[HSE06@PBE] HfGe4SiN8 (space group R3m), +0.8% biaxial strain in the (10-10) plane: computed smallest direct gap = 3.008 eV
[SevenNet-l3i5 (machine-learned potential)] Ga3InCu4O8 (space group #164) (remark: without LO-TO splitting): highest zone-center phonon frequency = 701 cm⁻¹
[HSE06@PBE] GeSiO4 (space group #109): computed smallest direct gap = 4.995 eV
[DFT-LDA] NbHfCaLiO6 (space group #216): mean electron effective mass = 0.47 electron masses